First-principles data

When InAuSn (I4/mmm) is calculated with MACE-MPA-0 (machine-learned potential), the mean atomic volume is 24.2 Å3/atom.
We ran r2SCAN+SOC on Cs2SnP2 (Ibam) and found that its calculated band gap E_g is 1.62 eV.
When HfPt3S3Se5 (Pm) is calculated with rev-vdW-DF2, the mean atomic volume is 21.6 Å3/atom.
When ZnIn2SnP4 (I-42m, tetragonal) is calculated with DFT-PBEsol (remark: doubtful), the static dielectric constant κ is 14.7.
We ran vdW-DF-C09 on 15R-SiC (+1.6% (11-20) biaxial strain, out-of-plane dimension fixed) and found that its strain energy per atom is 9.357 meV/atom and its average in-plane stress (tensile positive) is 8.524 GPa.
We ran PBEsol+DMFT on BaNiO3 (P6_3mc, hexagonal) ((0001)-plane biaxial strain: +1%) and found that its largest paramagnetic-state d-shell local moment at long times is 0.000 μ_B and its maximum equal-time d-shell moment is 1.180 μ_B.
When SnGeBi2Se5 (R3m, rhombohedral) is calculated with rVV10, the enthalpy of formation is -0.34 eV atom⁻¹.
We ran DFT-PBEsol on Pd6In3Ti2Ga (Cmmm, orthorhombic) and found that its DOS within ~0.4 eV of E_F is 0.507 states/eV per atom, its arithmetic mean of the Voigt and Reuss shear moduli is 44.13 GPa, its Young's modulus (Voigt–Reuss–Hill average) is 120.5 GPa, its VRH Poisson's ratio is 0.365, its longitudinal wave velocity of the polycrystalline aggregate is 4.585 km/s and its speed of sound (shear waves, polycrystal) is 2.113 km/s.
Measurements on unstrained C (diamond, Fd-3m) find an electronic permittivity of 5.67 (square of refractive index, labelled sodium D line) and a refractive index of 2.42 (visible light). Measurements on unstrained C (graphite, P63/mmc) find a size of the birefringence of 0.5 (single crystal). When C (Fd-3m, cubic) (+2.4% uniaxial strain parallel to [111]) is calculated with DFT (r2SCAN), the minimum optical phonon frequency ω_min at the Γ point (imaginary modes negative) is 1249 1/cm, the direction-averaged optical dielectric constant is 5.835, the static refractive index n(0) averaged over directions is 2.416 and the refractive index difference n_e − n_o is 0.073.
When epsilon-FeSi-type NiSi ((001)-plane biaxial strain: -3%) is calculated with SCAN+rVV10, the DOS within ~0.2 eV of E_F is 0.258 states/eV per atom, the strain energy per atom is 11.85 meV/atom and the average in-plane stress (tensile positive) is -5.543 GPa.
When NbMoPd (P4/nmm, tetragonal) (+2% (001) biaxial strain, out-of-plane dimension fixed) is calculated with DFT (r2SCAN) (remark: without LO-TO splitting), the maximum zone-center phonon frequency (no LO-TO splitting) is 251 1/cm.
When AgCd2InS4 (I-42m, tetragonal) ((001)-plane biaxial strain: -3%) is calculated with DFT (r2SCAN), the strain component in the direction normal to (001) is 4.433 %.